First-principles data

r2SCAN predicts that hexagonal Ge2 Ir3 La1 (P6/mmm) has a bulk modulus of 194 GPa.

r2SCAN gives orthorhombic B3 Co1 Ta1 (Cmcm) a field gradient Vzz (Ta) of -7.66 ×10²¹ V/m², a field gradient's asymmetry (Ta) of 0.95, a quadrupole coupling size (Ta) of 587 MHz, a highest NQR line (Ta) of 114 MHz, a field gradient Vzz (Co) of 2.99 ×10²¹ V/m² and a field gradient's asymmetry (Co) of 0.35.